Calculated properties

Na3ScCr2Te6 in No. 12
functional: r²SCAN+rVV10
formation energy per atom: -0.95 eV per atom

Ti6Ir5Ga in No. 12
functional: DFT (r2SCAN)
formation energy per atom: -0.88 eV per atom

Cs2HPO3 in Pnma
functional: DFT (r2SCAN)
formation energy per atom: -2.03 eV per atom

La4P2Cl3 in No. 164
functional: r²SCAN+rVV10
formation energy per atom: -2.19 eV per atom

Sr2ZnTaO6 in No. 12
functional: DFT (r2SCAN)
formation energy per atom: -2.73 eV per atom

Ga5Al in No. 65
functional: DFT (r2SCAN)
formation energy per atom: 0.13 eV per atom

Hf2Al6Si in No. 12
functional: DFT (r2SCAN)
formation energy per atom: -0.29 eV per atom

Y3GeSe2 in No. 71
functional: DFT (r2SCAN)
formation energy per atom: -1.82 eV per atom

BiCl2F in No. 71
functional: r²SCAN+rVV10
formation energy per atom: -1.64 eV per atom

KPbPuCl6 in P42nm
functional: r²SCAN+rVV10
formation energy per atom: -2.06 eV per atom

Pd3CuZn in No. 63
functional: DFT (r2SCAN)
formation energy per atom: -0.34 eV per atom

C13H15NO5 in P-1
functional: r²SCAN+rVV10
formation energy per atom: -0.34 eV per atom

FrTmHgSe3 in Cmcm
functional: r²SCAN+rVV10
formation energy per atom: -1.43 eV per atom

Y4CuSe3 in No. 139
functional: DFT (r2SCAN)
formation energy per atom: -1.56 eV per atom

Ru2TiGa in No. 123
functional: DFT (r2SCAN)
formation energy per atom: -0.66 eV per atom

Na2GdTbO4 in No. 119
functional: DFT (r2SCAN)
formation energy per atom: -3.00 eV per atom

TiO in No. 1
functional: r²SCAN+U
formation energy per atom: -2.57 eV per atom
lab value: TiO (phase not stated): formation enthalpy = -519.7 kJ/mol (298 K)

UPu5P6 in No. 12
functional: DFT (r2SCAN)
formation energy per atom: -1.50 eV per atom

CrSnO4 in No. 119
functional: r²SCAN+U
formation energy per atom: -1.86 eV per atom

C10H8N4 in No. 2
functional: r²SCAN+rVV10
formation energy per atom: 0.12 eV per atom

Y6SnSe2S3 in No. 12
functional: DFT (r2SCAN)
formation energy per atom: -1.94 eV per atom

Na2Pd3Pb2 in R-3m
functional: DFT (r2SCAN)
formation energy per atom: -0.30 eV per atom

Rh5AuGa4 in No. 123
functional: DFT (r2SCAN)
formation energy per atom: -0.59 eV per atom

Ca2GdRuO6 in No. 7
functional: DFT (r2SCAN)
formation energy per atom: -2.70 eV per atom